Simulation summary

Mg2ZnIn (Cmmm) by r²SCAN+rVV10 => computed band-gap energy 0.00 eV